Computed values

Q: What does r2SCAN give for PbAgBi (No. 186) (remark: without LO-TO splitting)?
A: The highest Γ-point phonon frequency is 106 cm⁻¹.

Q: What does BEEF-vdW give for TiFe2Pb (Fm-3m) (remark: without LO-TO splitting)?
A: The highest Γ-point phonon frequency is 237 cm⁻¹.